{"formula": "GaN", "case": "titanium at the gallium position (Ti_{Ga}), charge 0, spin 1/2, about Cs symmetry, nucleus: Ga with 4 N at 1.94 to 1.96 Å, 3.23 Å from the atom with the most spin, mean of 2 alike", "xc": "r²SCAN on HSE06 geometries", "remark": "the isotropic part lacks core polarization; in a test radical the isotropic part was over 25% off the all-electron value", "isotropic hyperfine parameter a(⁶⁹Ga) [MHz]": 63.0, "b(⁶⁹Ga) (axial hf term, A∥ = a + 2b) [MHz]": 2.39}